Computed values

PBEsol on HSE06 geometries predicts that the manganese-arsenic pair (Mn$_{\mathrm{Ga}}$–As$_{\mathrm{N}}$) in GaN (gallium nitride) (charge -1, spin 5/2, about C3v symmetry, nucleus: Ga with 4 N at 1.90 to 1.99 Å, 2.84 Å from the atom with the most spin, mean of 3 alike) (remark: the isotropic part lacks core polarization) has an isotropic hf interaction constant a of ⁶⁹Ga of 3.35 MHz and a dipolar hyperfine coupling T(⁶⁹Ga) (A∥ = A$_{iso}$ + 2T) of -0.61 MHz.
hybrid DFT (HSE06) predicts that the vacancy-sulfur pair (V$_{\mathrm{O}}$–S$_{\mathrm{O}}$) in monoclinic gallium oxide (charge +1, spin 1/2, on the O site with 3 Ga at a mean 1.91 Å and the O site with 3 Ga at a mean 1.91 Å, about C1 symmetry, nucleus: Ga with 5 O at 1.90 to 2.05 Å, 3.43 Å from the atom with the most spin) (remark: this charge is never the stable one; the isotropic part lacks core polarization) has an isotropic hf interaction constant a of ⁶⁹Ga of 207 MHz and a dipolar hyperfine coupling T(⁶⁹Ga) (A∥ = A$_{iso}$ + 2T) of 13.2 MHz.